{"compound": "cubic WV₆Si", "space_group": "Pm3̄", "method": "PET-OMat-S (machine-learned potential)", "lowest ω_opt(Γ) (< 0 if imaginary) [1/cm]": 133.8}
{"compound": "HfRh2Cu", "space_group": "P4/mmm", "method": "HSE06", "lowest ω_opt(Γ) (< 0 if imaginary) [1/cm]": 121.0}